First-principles data

We ran PET-OMat-S (machine-learned potential) on HfZr2Sn3N8 [C2/m] and found that its transverse speed of sound in a polycrystal is 3.565 km/s and its elastic Debye temperature is 494.0 K.
We ran DFT-PBEsol on ScGaYAlN4 [Pm] and found that its transverse speed of sound in a polycrystal is 2.989 km/s and its elastic Debye temperature is 425.6 K.